DFT results

## RbCuRuF6 (space group C2/c)
r2SCAN results
average QTAIM atomic volume of Rb: 29.6 Å³
average QTAIM atomic volume of Cu: 9.1 Å³
average QTAIM atomic volume of Ru: 12.3 Å³
average QTAIM atomic volume of F: 14.6 Å³

## Pd₅CuIn₂ (space group Pbam, no. 55)
r2SCAN results
interband ε2 averaged over 800–2500 nm: 36

## Y₃Zn₂ (space group P4/mbm, no. 127)
r2SCAN results
electric field gradient (EFG) Vzz at zinc nuclei: 4.57 ×10²¹ V/m²
quadrupole asymmetry parameter for zinc: 0.32
Zn NQCC (absolute value): 13.5 MHz
highest ν_NQR(Zn): 3.96 MHz

## Ru₂TiSi (space group P4/mmm, no. 123)
r2SCAN results
reflection dip wavelength λ_dip: 620 nm
reflectivity at the bottom of the spectral dip: 51 %